Relaxed structures from a DFT study of interstitial O near the interface of SiO2 on Si0.5Ge0.5(001) strained to Si

They can include metastable forms and reference structures, such as a clean host or a free molecule. Learned potentials proposed many of the starting structures, and made any amorphous part.

A periodic cell (Ge44H6O70Si89), relaxed in r2SCAN:
209
Lattice="10.8886 0 0 0 10.8886 0 0.5626 0.159 30.5215" pbc="T T T"
O 2.828 8.186 0.126
O 8.351 2.682 0.247
Si 1.276 1.331 0.64
Si 4.373 4.141 0.625
Si 1.661 7.104 0.571
Si 3.904 9.351 0.597
Si 7.446 7.385 0.725
Si 9.103 9.12 0.724
Si 7.258 1.556 0.763
Si 9.403 3.816 0.83
Si 2.774 5.407 1.847
Si 2.797 0.095 1.906
Ge 0.102 8.252 1.939
Ge 5.576 8.257 1.93
Si 8.246 5.528 1.959
Ge 5.699 2.811 2.057
Si 8.255 10.834 2.112
Ge 0.067 2.669 2.164
Ge 4.167 6.781 3.289
Si 1.451 9.677 3.311
Ge 4.198 1.394 3.36
Si 1.524 4.091 3.382
Ge 9.658 6.804 3.39
Ge 9.585 1.3 3.547
Si 6.985 4.196 3.472
Si 6.846 9.565 3.473
Si 2.841 8.316 4.591
Si 2.869 2.766 4.792
Ge 0.108 5.378 4.801
Ge 5.516 5.458 4.844
Si 8.264 8.201 4.783
Si 8.29 2.792 4.856
Ge 0.116 10.842 4.905
Ge 5.504 10.891 4.883
Ge 1.264 7.151 5.915
Ge 1.536 1.378 6.226
Si 4.198 4.056 6.246
Ge 6.96 6.825 6.232
Si 4.124 9.483 6.22
Si 9.506 9.577 6.239
Ge 6.926 1.42 6.251
Si 9.654 4.064 6.273
O 2.382 6.58 7.175
Si 8.291 5.402 7.628
Ge 10.894 8.285 7.618
Si 2.831 10.841 7.625
Ge 0.167 2.739 7.68
Ge 5.576 2.77 7.69
Ge 5.551 8.177 7.659
Si 8.237 10.912 7.657
Si 3.066 5.295 7.865
Ge 4.188 1.319 9.033
Ge 9.664 6.748 9.023
Si 1.53 9.476 9.027
Ge 9.662 1.319 9.078
Si 1.579 4.003 9.123
Si 7.019 4.065 9.088
Si 6.948 9.523 9.055
Ge 4.365 6.729 9.221
Si 8.321 8.148 10.403
Si 2.914 2.68 10.505
Si 8.343 2.722 10.49
Ge 11.064 5.369 10.458
Si 2.888 8.153 10.453
Ge 11.066 10.802 10.481
Ge 5.567 10.861 10.466
Ge 5.74 5.369 10.607
Si 9.621 9.459 11.825
Ge 1.585 1.304 11.899
Ge 6.934 1.378 11.888
Si 4.258 4.033 11.905
Si 9.694 4.052 11.897
Ge 1.565 6.755 11.865
Si 4.181 9.537 11.868
Ge 7.098 6.81 11.955
Ge 10.981 8.092 13.225
Ge 5.609 8.226 13.224
Si 8.243 10.782 13.185
Ge 11.096 2.705 13.281
Si 2.937 5.385 13.273
Si 8.409 5.391 13.345
Ge 5.593 2.76 13.408
Si 2.894 10.845 13.359
Ge 9.625 1.227 14.517
Ge 4.295 6.823 14.645
Si 1.481 9.407 14.581
Si 1.622 4.049 14.675
Si 6.942 9.52 14.693
Si 7.053 4.123 14.771
Ge 9.696 6.757 14.809
Ge 4.205 1.362 14.852
Si 10.96 10.699 15.874
Si 8.404 2.632 15.993
Si 2.825 8.133 15.991
Ge 11.175 5.357 16.132
Ge 5.846 5.688 16.141
Si 8.297 8.215 16.101
Si 3.056 2.968 16.238
Ge 5.651 10.862 16.208
O 1.111 0.869 16.572
Si 10.112 3.58 17.272
Si 4.269 4.573 17.379
Si 1.871 6.549 17.434
Si 3.999 9.578 17.371
Si 9.473 9.73 17.39
Si 7.35 1.139 17.453
Si 0.838 1.972 17.729
O 2.333 2.624 17.728
Ge 6.972 7.165 17.792
O 3.112 5.605 17.947
O 8.447 10.901 17.944
H 3.084 10.53 18.06
H 9.687 3.965 18.63
O 5.057 3.935 18.653
O 10.042 8.935 18.711
O 6.856 1.979 18.762
O 1.155 7.178 18.755
Si 5.361 8.537 18.9
O 0.371 1.159 19.048
Si 6.367 3.38 19.41
O 7.586 4.458 19.439
O 9.631 6.392 19.49
Si 10.676 7.645 19.472
Si 8.046 6.013 19.668
O 5.958 9.835 19.737
O 4.774 7.513 20.05
Si 10.962 1.214 20.632
O 5.895 3.097 20.913
O 9.369 1.161 20.985
O 11.071 8.119 20.967
O 0.707 2.592 21.157
Si 5.665 10.4 21.233
O 4.676 0.785 21.299
O 7.765 6.324 21.251
O 0.738 10.762 21.273
O 3.293 2.974 21.509
Si 4.579 7.664 21.655
Si 4.746 2.339 21.753
O 7.068 10.884 21.844
O 1.613 4.964 21.895
Si 10.962 9.427 21.914
O 3.051 7.273 22.01
Si 8.623 0.251 22.114
Si 1.812 3.344 22.056
O 4.957 9.192 22.062
O 9.382 9.71 22.162
O 5.532 6.66 22.479
Si 7.032 6.108 22.686
Si 2.345 6.068 22.825
O 7.011 4.551 23.152
O 5.225 2.526 23.291
O 0.808 9.152 23.318
O 8.756 0.989 23.538
O 1.55 2.82 23.559
O 3.493 5.242 23.615
O 1.353 6.671 23.941
O 7.712 6.977 23.873
Si 6.223 3.504 24.117
H 1.993 3.238 24.304
Si 0.678 8.037 24.476
O 10.031 7.718 24.77
Si 8.111 1.214 24.994
O 7.226 2.568 24.968
O 5.357 4.372 25.177
Si 3.937 5.129 25.154
Si 8.585 7.214 25.212
O 7.212 10.802 25.403
O 2.758 4.227 25.817
O 4.058 6.589 25.823
O 1.365 8.574 25.818
O 9.345 1.435 26.015
O 8.698 5.805 26.019
O 7.972 8.369 26.179
O 5.453 8.844 26.208
H 2.811 10.589 26.339
Si 6.901 9.564 26.412
O 0.777 2.694 26.648
Si 4.564 7.675 26.915
Si 2.15 9.428 26.943
Si 10.175 2.241 27.133
Si 2.052 3.57 27.112
O 9.372 3.612 27.482
Si 8.977 5.189 27.49
O 3.275 8.413 27.566
O 3.145 2.62 27.824
O 5.303 4.17 27.922
O 6.946 10.196 27.91
O 5.436 6.849 28.014
O 1.641 4.769 28.105
O 1.105 9.954 28.066
O 5.405 1.468 28.237
O 10.203 6.044 28.154
O 10.369 1.2 28.365
O 7.624 5.354 28.356
Si 4.588 2.833 28.515
Si 6.036 5.461 28.601
Si 6.173 0.243 28.981
Si 0.584 5.549 29.042
Si 11.025 10.776 29.068
O 9.9 9.77 29.673
O 1.399 6.748 29.759
H 7.696 7.328 29.816
O 5.104 10.207 29.777
O 7.239 0.925 29.979
H 2.296 2.421 30.128
O 4.426 3.124 30.104
O 10.88 4.507 30.114
O 5.747 5.39 30.203
O 0.951 0.351 30.382

A periodic cell (Ge44H6O70Si89), relaxed in r2SCAN:
209
Lattice="10.8886 0 0 0 10.8886 0 0.5626 0.159 30.5215" pbc="T T T"
O 2.829 8.191 0.11
O 8.346 2.678 0.239
Si 4.383 4.132 0.611
Si 1.668 7.106 0.557
Si 3.911 9.341 0.602
Si 1.302 1.241 0.688
Si 7.472 7.355 0.737
Si 9.108 9.115 0.74
Si 7.261 1.548 0.759
Si 9.42 3.788 0.827
Si 2.777 5.4 1.817
Ge 5.595 8.24 1.913
Si 2.805 0.016 1.994
Si 8.282 5.504 1.983
Ge 0.116 8.244 1.954
Ge 5.691 2.794 2.057
Si 8.246 10.824 2.128
Ge 0.073 2.617 2.155
Si 1.502 4.1 3.327
Ge 4.178 6.768 3.254
Ge 4.231 1.358 3.388
Ge 9.691 6.794 3.405
Si 1.48 9.566 3.402
Si 6.995 4.165 3.463
Si 6.81 9.569 3.481
Ge 9.599 1.265 3.564
Si 2.887 2.83 4.726
Si 2.852 8.154 4.705
Ge 0.137 5.369 4.819
Ge 5.541 5.473 4.823
Si 8.274 8.211 4.754
Si 8.265 2.747 4.87
Ge 0.151 10.818 4.94
Ge 5.38 10.765 4.974
Ge 1.523 1.505 6.15
Ge 6.884 1.345 6.212
Si 4.181 4.119 6.22
Si 9.624 4.067 6.234
Ge 1.506 6.8 6.18
Ge 6.992 6.835 6.212
Si 9.561 9.501 6.237
Si 3.913 9.354 6.484
Si 2.863 0.292 7.635
Ge 5.609 2.822 7.639
Si 8.307 5.42 7.626
Si 2.862 5.46 7.65
Ge 10.922 8.161 7.621
O 2.828 8.513 7.556
Si 8.274 10.893 7.637
Ge 11.028 2.789 7.669
Ge 5.651 8.223 7.669
Si 1.823 9.337 8.655
Ge 9.702 1.303 9.036
Si 7.03 4.081 9.048
Ge 4.228 1.5 9.08
Si 1.563 4.101 9.055
Ge 4.263 6.795 9.08
Ge 9.618 6.777 9.059
Si 6.99 9.563 9.078
Si 8.313 8.191 10.447
Ge 0.258 10.748 10.407
Ge 5.551 10.906 10.445
Si 8.352 2.72 10.479
Si 2.888 2.809 10.517
Ge 5.644 5.389 10.506
Ge 11.046 5.407 10.457
Si 2.871 8.207 10.505
Ge 1.578 1.324 11.834
Si 9.665 9.493 11.817
Ge 6.937 1.388 11.877
Si 4.258 4.087 11.922
Si 9.695 4.062 11.877
Ge 1.56 6.776 11.875
Ge 7.029 6.808 11.892
Si 4.188 9.582 11.874
Ge 10.98 8.115 13.241
Ge 5.607 8.247 13.222
Si 8.256 10.801 13.182
Ge 11.091 2.714 13.272
Si 2.938 5.426 13.299
Si 8.376 5.411 13.305
Si 2.892 10.903 13.349
Ge 5.593 2.78 13.403
Ge 9.625 1.248 14.516
Si 1.489 9.445 14.57
Si 1.625 4.058 14.67
Ge 4.287 6.87 14.658
Si 6.951 9.533 14.686
Si 7.052 4.143 14.759
Ge 9.672 6.77 14.785
Ge 4.206 1.389 14.853
Si 10.96 10.719 15.873
Si 8.404 2.656 15.992
Si 2.821 8.18 16.003
Ge 11.162 5.373 16.111
Ge 5.842 5.71 16.134
Si 8.293 8.227 16.104
Si 3.052 2.986 16.247
Ge 5.651 10.876 16.2
O 1.105 0.892 16.574
Si 10.11 3.604 17.273
Si 7.347 1.157 17.444
Si 4.263 4.597 17.375
Si 1.86 6.574 17.418
Si 4.004 9.608 17.388
Si 9.471 9.745 17.388
Si 0.831 1.992 17.733
O 2.327 2.641 17.736
Ge 6.968 7.174 17.793
O 3.104 5.633 17.929
O 8.444 10.92 17.936
H 3.104 10.572 18.084
H 9.686 3.994 18.629
O 6.841 1.997 18.749
O 5.051 3.965 18.653
O 1.141 7.188 18.743
O 10.035 8.952 18.712
Si 5.363 8.547 18.907
O 0.353 1.173 19.046
Si 6.357 3.395 19.407
O 7.581 4.467 19.44
O 9.623 6.406 19.487
Si 10.668 7.657 19.468
Si 8.04 6.022 19.67
O 5.972 9.836 19.749
O 4.773 7.52 20.052
Si 10.951 1.222 20.632
O 5.883 3.101 20.907
O 9.361 1.168 20.994
O 11.072 8.127 20.962
O 0.699 2.599 21.154
Si 5.668 10.401 21.243
O 4.675 0.783 21.297
O 7.763 6.33 21.253
O 0.732 10.769 21.266
O 3.287 2.967 21.513
Si 4.579 7.664 21.66
Si 4.742 2.338 21.751
O 1.615 4.966 21.88
Si 10.961 9.433 21.909
O 7.065 10.89 21.861
O 3.051 7.276 22.012
Si 8.622 0.253 22.124
Si 1.806 3.347 22.054
O 4.959 9.192 22.069
O 9.38 9.711 22.157
O 5.53 6.656 22.48
Si 7.031 6.106 22.689
Si 2.339 6.068 22.819
O 7.015 4.547 23.147
O 5.228 2.522 23.287
O 0.81 9.158 23.31
O 8.763 0.98 23.552
O 1.533 2.831 23.558
O 3.481 5.24 23.615
O 1.331 6.667 23.922
O 7.711 6.972 23.876
Si 6.225 3.5 24.114
H 1.985 3.239 24.304
Si 0.675 8.039 24.465
O 10.025 7.739 24.767
Si 8.111 1.208 25.006
O 7.227 2.564 24.967
O 5.357 4.373 25.166
Si 3.932 5.123 25.152
Si 8.588 7.213 25.213
O 7.209 10.797 25.414
O 2.761 4.211 25.815
O 4.049 6.582 25.823
O 1.382 8.562 25.8
O 9.341 1.425 26.031
O 8.72 5.8 26.011
O 7.964 8.358 26.184
O 5.447 8.837 26.199
H 2.801 10.589 26.348
Si 6.894 9.555 26.417
O 0.778 2.683 26.652
Si 4.558 7.67 26.912
Si 2.144 9.419 26.938
Si 10.178 2.231 27.145
Si 2.053 3.56 27.114
O 9.377 3.606 27.486
Si 8.982 5.183 27.486
O 3.272 8.41 27.565
O 3.144 2.61 27.829
O 5.297 4.171 27.905
O 6.931 10.175 27.92
O 5.434 6.848 28.009
O 1.076 9.928 28.045
O 1.643 4.765 28.099
O 5.421 1.468 28.215
O 10.203 6.035 28.161
O 7.621 5.351 28.334
O 10.377 1.193 28.38
Si 4.597 2.827 28.501
Si 6.035 5.457 28.588
Si 6.168 0.242 28.981
Si 0.588 5.541 29.042
Si 11.026 10.756 29.069
O 9.895 9.763 29.685
O 1.396 6.749 29.751
H 7.745 7.286 29.825
O 5.082 10.238 29.789
O 7.244 0.918 29.974
O 4.452 3.112 30.09
O 10.897 4.493 30.116
H 2.412 2.321 30.213
O 5.757 5.383 30.19
O 0.985 0.302 30.369

A periodic cell (Ge44H6O70Si89, charge +1, net moment 1 μB), relaxed in r2SCAN:
209
Lattice="10.8886 0 0 0 10.8886 0 0.5626 0.159 30.5215" pbc="T T T"
O 2.891 8.139 0.124
O 8.391 2.66 0.247
Si 4.42 4.074 0.569
Si 1.72 7.057 0.55
Si 3.964 9.304 0.594
Si 1.337 1.237 0.694
Si 7.306 1.517 0.736
Si 7.54 7.322 0.717
Si 9.186 9.074 0.698
Si 9.467 3.768 0.828
Si 2.81 5.311 1.788
Ge 0.175 8.21 1.947
Ge 5.657 8.196 1.898
Ge 5.736 2.765 2.036
Si 8.335 5.481 1.989
Si 2.837 10.865 1.981
Si 8.336 10.792 2.075
Ge 0.12 2.614 2.178
Ge 4.254 6.646 3.176
Ge 4.228 1.371 3.352
Si 1.551 4.07 3.379
Si 7.048 4.12 3.446
Ge 9.748 6.778 3.408
Si 1.539 9.527 3.407
Si 6.933 9.527 3.426
Ge 9.652 1.227 3.551
Si 2.94 8.033 4.592
Si 2.9 2.763 4.797
Ge 5.589 5.404 4.806
Si 8.347 8.18 4.778
Ge 5.596 10.878 4.811
Si 8.34 2.735 4.857
Ge 0.199 5.397 4.856
Ge 0.199 10.789 4.943
Si 4.366 9.252 5.977
Ge 6.957 1.385 6.245
Ge 1.492 1.466 6.244
Si 4.2 4.099 6.225
Si 9.66 4.078 6.247
Ge 1.597 6.84 6.197
Ge 7.048 6.764 6.188
Si 9.624 9.494 6.266
O 3.256 9.889 6.968
Si 2.873 5.44 7.65
Si 8.323 5.392 7.636
Ge 5.677 8.14 7.598
Ge 5.572 2.777 7.664
Ge 11.002 2.795 7.7
Ge 0.169 8.2 7.659
Si 8.296 10.876 7.656
Si 2.585 0.166 7.873
Ge 9.645 6.798 9.031
Ge 4.187 6.865 9.04
Si 6.934 9.562 9.039
Ge 4.149 1.442 9.082
Ge 9.593 1.386 9.092
Si 1.532 4.123 9.069
Si 6.952 4.122 9.065
Si 1.354 9.594 9.198
Si 8.276 8.195 10.412
Si 2.857 2.812 10.511
Si 8.262 2.79 10.503
Ge 11.017 5.421 10.48
Ge 5.563 5.459 10.484
Si 2.826 8.261 10.469
Ge 5.526 10.908 10.452
Ge 10.898 10.897 10.609
Ge 1.525 1.401 11.893
Ge 6.874 1.425 11.891
Si 4.193 4.132 11.912
Si 9.637 4.1 11.9
Ge 1.523 6.819 11.863
Ge 6.979 6.84 11.881
Si 9.506 9.499 11.899
Si 4.144 9.607 11.877
Ge 10.931 8.142 13.242
Ge 5.561 8.275 13.226
Si 8.147 10.837 13.24
Ge 11.034 2.766 13.308
Si 8.316 5.445 13.313
Si 2.879 5.462 13.304
Ge 5.531 2.823 13.402
Si 2.837 10.922 13.352
Ge 9.564 1.28 14.533
Si 1.431 9.473 14.578
Si 1.557 4.115 14.688
Ge 4.244 6.892 14.66
Si 6.86 9.567 14.727
Si 6.996 4.175 14.768
Ge 9.616 6.804 14.79
Ge 4.141 1.426 14.852
Si 10.907 10.752 15.884
Si 8.345 2.688 16.008
Si 2.775 8.206 15.999
Ge 11.095 5.411 16.138
Ge 5.796 5.74 16.145
Si 8.244 8.267 16.11
Si 2.996 3.028 16.247
Ge 5.567 10.915 16.232
O 1.063 0.931 16.559
Si 10.057 3.626 17.29
Si 4.213 4.629 17.384
Si 1.809 6.61 17.421
Si 3.937 9.625 17.415
Si 9.421 9.78 17.405
Si 7.285 1.187 17.457
Si 0.788 2.015 17.737
O 2.279 2.675 17.734
Ge 6.935 7.2 17.795
O 3.05 5.665 17.928
O 8.386 10.951 17.937
H 3.017 10.562 18.12
O 4.998 3.992 18.657
H 9.642 4.006 18.651
O 1.104 7.245 18.738
O 9.98 8.984 18.726
O 6.784 2.024 18.762
Si 5.329 8.563 18.915
O 11.212 1.178 19.038
Si 6.305 3.426 19.415
O 7.533 4.494 19.425
O 9.591 6.429 19.468
Si 10.627 7.689 19.473
Si 8.011 6.04 19.669
O 5.938 9.857 19.743
O 4.773 7.521 20.058
Si 10.933 1.228 20.631
O 5.838 3.139 20.916
O 9.343 1.167 20.988
O 11.039 8.141 20.966
O 0.678 2.611 21.141
Si 5.653 10.41 21.248
O 4.668 0.796 21.305
O 7.752 6.338 21.253
O 0.721 10.78 21.263
O 3.258 2.959 21.549
Si 4.578 7.666 21.668
Si 4.721 2.347 21.77
O 1.598 4.974 21.882
Si 10.956 9.446 21.921
O 7.058 10.884 21.857
O 3.05 7.272 22.009
Si 8.611 0.26 22.128
Si 1.772 3.353 22.061
O 4.949 9.197 22.07
O 9.38 9.726 22.189
O 5.532 6.664 22.494
Si 7.031 6.103 22.693
Si 2.341 6.065 22.818
O 7.021 4.54 23.144
O 5.232 2.519 23.299
O 0.831 9.162 23.306
O 8.746 1.006 23.546
O 1.468 2.847 23.563
O 3.484 5.223 23.6
O 1.361 6.673 23.941
O 7.725 6.958 23.879
Si 6.234 3.499 24.119
H 1.943 3.232 24.306
Si 0.696 8.046 24.465
O 10.045 7.738 24.748
Si 8.113 1.21 25.009
O 7.224 2.564 24.989
Si 3.938 5.116 25.136
O 5.37 4.384 25.164
Si 8.617 7.201 25.204
O 7.227 10.788 25.418
O 2.779 4.194 25.807
O 4.046 6.577 25.807
O 1.383 8.579 25.81
O 9.352 1.418 26.026
O 8.766 5.79 26.006
O 7.997 8.34 26.182
O 5.478 8.813 26.188
H 2.865 10.576 26.303
Si 6.925 9.532 26.406
O 0.804 2.657 26.647
Si 4.579 7.652 26.893
Si 2.194 9.427 26.918
Si 10.199 2.217 27.134
Si 2.081 3.533 27.101
O 9.41 3.594 27.489
Si 9.015 5.17 27.478
O 3.305 8.407 27.556
O 3.173 2.58 27.814
O 5.337 4.128 27.885
O 6.971 10.13 27.92
O 5.446 6.813 27.991
O 1.675 4.732 28.099
O 1.171 9.974 28.053
O 5.454 1.418 28.177
O 10.231 6.014 28.177
O 7.647 5.338 28.322
O 10.393 1.182 28.376
Si 4.636 2.781 28.464
Si 6.059 5.426 28.56
Si 6.208 0.211 28.96
Si 0.625 5.514 29.037
Si 11.074 10.761 29.056
O 1.438 6.722 29.75
O 9.972 9.718 29.65
H 7.809 7.224 29.813
O 5.128 10.215 29.795
O 7.28 0.904 29.951
O 4.515 3.039 30.063
O 10.951 4.471 30.129
H 2.464 2.312 30.226
O 5.776 5.345 30.167
O 0.978 0.326 30.391

A periodic cell (Ge44H6O70Si89, charge -2), relaxed in r2SCAN:
209
Lattice="10.8886 0 0 0 10.8886 0 0.5626 0.159 30.5215" pbc="T T T"
O 2.879 8.222 0.085
O 8.415 2.706 0.217
Si 4.423 4.168 0.636
Si 1.722 7.141 0.569
Si 3.952 9.362 0.632
Si 1.35 1.28 0.721
Si 9.158 9.126 0.747
Si 7.327 1.583 0.756
Si 7.523 7.387 0.781
Si 9.465 3.813 0.863
Si 2.822 5.45 1.821
Ge 5.636 8.276 1.943
Si 2.831 0.018 2.007
Ge 5.762 2.834 2.038
Si 8.328 5.519 2.002
Ge 0.157 8.254 1.962
Si 8.315 10.848 2.1
Ge 0.121 2.652 2.186
Ge 4.251 1.428 3.341
Si 1.547 4.165 3.333
Ge 4.216 6.801 3.296
Ge 9.725 6.819 3.439
Si 1.512 9.571 3.427
Si 7.059 4.181 3.48
Si 6.923 9.588 3.47
Ge 9.64 1.276 3.577
Si 2.938 2.894 4.677
Si 2.881 8.19 4.734
Ge 5.571 0.035 4.849
Ge 5.591 5.474 4.82
Si 8.332 8.24 4.784
Si 8.346 2.79 4.855
Ge 0.179 5.399 4.854
Ge 0.189 10.821 4.944
Ge 1.623 1.525 6.067
Ge 7.006 1.407 6.25
Si 4.22 4.126 6.217
Ge 1.581 6.82 6.226
Ge 7.016 6.856 6.231
Si 4.196 9.512 6.181
Si 9.683 4.053 6.286
Si 9.637 9.491 6.294
Si 3.029 0.22 7.403
Ge 5.649 2.843 7.614
Si 2.869 5.408 7.635
Si 8.296 5.385 7.615
Ge 5.571 8.217 7.632
Si 8.289 10.846 7.646
Ge 0.196 2.705 7.654
Ge 10.97 8.085 7.66
O 1.871 10.549 8.398
Ge 4.287 1.438 8.975
Si 1.556 4.059 9.049
Ge 9.651 1.304 9.073
Si 7.011 4.1 9.058
Ge 9.594 6.714 9.06
Ge 4.186 6.8 9.059
Si 6.95 9.531 9.058
Si 1.246 9.335 9.278
Si 2.876 2.696 10.42
Si 8.303 2.731 10.449
Si 8.254 8.134 10.41
Ge 5.534 10.868 10.425
Ge 11.015 5.331 10.452
Ge 5.572 5.371 10.464
Si 2.827 8.139 10.495
Ge 10.852 10.748 10.637
Ge 1.536 1.292 11.833
Si 4.135 9.556 11.846
Ge 6.902 1.376 11.867
Si 4.181 4.021 11.865
Si 9.636 4.027 11.885
Ge 1.512 6.711 11.877
Ge 6.966 6.767 11.878
Si 9.452 9.404 11.943
Ge 11.054 2.689 13.243
Ge 10.923 8.067 13.232
Ge 5.547 8.226 13.194
Si 8.118 10.768 13.241
Si 2.878 5.344 13.266
Si 8.311 5.37 13.284
Si 2.834 10.847 13.323
Ge 5.539 2.766 13.365
Ge 9.575 1.211 14.496
Ge 4.228 6.817 14.615
Si 1.429 9.405 14.56
Si 1.557 4.026 14.664
Si 6.996 4.112 14.747
Si 6.834 9.502 14.725
Ge 4.141 1.366 14.819
Ge 9.602 6.732 14.777
Si 10.897 10.676 15.852
Si 8.35 2.622 15.966
Si 2.771 8.131 15.97
Ge 11.097 5.343 16.102
Ge 5.787 5.681 16.108
Si 8.232 8.206 16.083
Si 3 2.965 16.212
Ge 5.556 10.864 16.218
O 1.05 0.831 16.58
Si 10.055 3.562 17.253
Si 4.207 4.575 17.349
Si 7.29 1.132 17.426
Si 1.806 6.539 17.392
Si 3.925 9.561 17.387
Si 9.405 9.72 17.365
Si 0.789 1.962 17.704
O 2.287 2.602 17.711
Ge 6.916 7.148 17.771
O 3.047 5.601 17.932
O 8.386 10.897 17.937
H 3.001 10.471 18.122
O 4.999 3.943 18.636
H 9.641 3.935 18.621
O 6.804 1.981 18.746
O 1.097 7.175 18.723
O 9.974 8.935 18.706
Si 5.322 8.52 18.889
O 11.232 1.18 19.056
Si 6.31 3.382 19.382
O 7.533 4.454 19.448
Si 10.622 7.64 19.439
O 9.583 6.384 19.48
Si 7.992 6.014 19.646
O 5.927 9.814 19.745
O 4.758 7.498 20.065
Si 10.93 1.21 20.629
O 5.838 3.097 20.892
O 11.035 8.108 20.941
O 9.337 1.146 20.985
O 0.664 2.576 21.204
O 7.737 6.33 21.244
Si 5.644 10.382 21.235
O 4.656 0.768 21.311
O 0.708 10.753 21.26
O 3.255 2.94 21.549
Si 4.567 7.651 21.664
Si 4.722 2.325 21.753
O 1.591 4.949 21.912
Si 10.941 9.411 21.89
O 7.046 10.865 21.858
O 3.039 7.258 22.022
Si 8.602 0.234 22.116
Si 1.777 3.329 22.087
O 4.936 9.181 22.078
O 9.364 9.695 22.167
O 5.52 6.658 22.505
Si 7.025 6.105 22.683
Si 2.331 6.054 22.834
O 7.012 4.541 23.136
O 5.229 2.514 23.285
O 0.812 9.135 23.282
O 8.753 0.976 23.537
O 1.512 2.832 23.601
O 3.479 5.225 23.619
O 1.339 6.662 23.95
O 7.715 6.958 23.879
Si 6.228 3.496 24.105
H 1.97 3.251 24.337
Si 0.678 8.045 24.462
O 10.026 7.752 24.752
Si 8.132 1.219 25
O 7.235 2.567 24.958
O 5.365 4.369 25.16
Si 3.946 5.128 25.154
Si 8.595 7.215 25.213
O 7.241 10.807 25.424
O 2.776 4.232 25.832
O 4.083 6.598 25.797
O 1.375 8.597 25.791
O 9.378 1.463 25.998
O 8.754 5.811 26.015
O 7.974 8.363 26.182
O 5.466 8.858 26.194
H 2.847 10.585 26.305
Si 6.915 9.568 26.431
O 0.809 2.702 26.672
Si 4.582 7.681 26.9
Si 2.169 9.44 26.923
Si 10.201 2.248 27.145
Si 2.082 3.58 27.143
O 9.398 3.621 27.48
Si 9.018 5.202 27.498
O 3.285 8.412 27.536
O 3.184 2.633 27.837
O 5.338 4.188 27.902
O 6.953 10.191 27.926
O 5.462 6.86 27.988
O 1.133 9.986 28.034
O 1.676 4.787 28.119
O 5.451 1.485 28.221
O 10.246 6.047 28.162
O 7.652 5.38 28.331
O 10.38 1.192 28.357
Si 4.637 2.85 28.518
Si 6.066 5.478 28.596
Si 6.211 0.27 29.003
Si 0.628 5.572 29.072
Si 11.067 10.785 29.077
O 1.442 6.788 29.749
O 9.968 9.761 29.678
O 5.134 10.271 29.818
H 7.777 7.301 29.872
O 7.305 0.967 29.951
O 4.498 3.149 30.096
O 10.94 4.531 30.142
O 5.781 5.418 30.187
H 2.488 2.354 30.256
O 1.016 0.383 30.354
